Si(111) with a full monolayer of OH in on-top sites, Hf atom (bonded to 4 Cl, and to 2 O of the surface) of intact adsorbed HfCl4, coverage 0.87 per nm²; r2SCAN ΔSCF on r2SCAN+rVV10 geometries (remark: not checked against measurements; an idealized termination; less sure for a transition metal in a compound); initial-state part of the Hf 4f7/2 shift (relative to Hf bonded to 4 Cl in gaseous HfCl4) -0.87 eV